Computed values

LDA on r2SCAN+rVV10 geometries run on vacuum-separated Hf0.5Zr0.5O2 (001) slab containing 6 cation planes and constructed from the non-centrosymmetric orthorhombic structure (space group Pca2_1), polar axis c, Hf and Zr in alternate planes, 1×2 cell, with 2 × (OH⁻ added on the positive face and H⁺ added on the negative face), doped with 2 Nd for Hf and 1 O vacancy per 53 Å² cell, dopants in the outermost cation layer at the polarization's positive face (remark: the same calculation in r2SCAN+rVV10 missed its lab check; includes a lasting rearrangement of the host; the doped film is only metastable with the dopants in the middle; includes a rearrangement of a face with the dopants in the middle) finished: ΔE_seg from the slab center, negative if favorable = -0.531 eV per Nd
one-shot HSE06 on r2SCAN+rVV10 orbitals and geometries run on M-phase (P21/c) ZrO2 (001) film with 6 layers of metal ions and vacuum on both sides, 2×1 cell, bare, doped with 2 Nd for Zr and 1 O vacancy per 54 Å² cell, dopants in the second cation layer (remark: the same calculation in r2SCAN+rVV10 missed its lab check; includes a lasting rearrangement of the host; the doped film is only metastable with the dopants in the middle; includes a rearrangement of a face with the dopants in the middle) finished: ΔE_seg from the slab center, negative if favorable = -0.640 eV per Nd